Computed values

When the Nb-Cr-Al compound Nb₅Cr₄Al in #123 is calculated with r²SCAN, the density of states within about 0.2 eV of the Fermi level is 0.687 states/eV per atom. We ran LDA on the (010) surface of Ca2N2I in C2/c (8.1 Å film) and found that its calculated band gap is 0.40 eV. We ran r²SCAN on a neutral Zr interstitial in Zr4GaGeC2 in P-6m2 (32-atom cell) and found that its largest shift of a host atom is 1.831 Å. We ran PBEsol on a Bi_Sb center (4-fold site) in Sr₂PdCu₄Sb₃ (strontium palladium copper antimonide) in #21 (1 out of 9) and found that its substitution energy is 0.54 eV.